When the ordered W0.5Mo0.5N(11-20) surface in P3m1, No. 156 (t_film = 5.8 Å) is calculated with r2SCAN+rVV10, the E_surf is 1.6 J m⁻².

We ran r2SCAN+rVV10 on a two-dimensional (2D) nanosheet of GeBi2S2Te2 in R3m, No. 160 (1 layer thick) and found that its computed minimum direct band gap is 1.181 eV.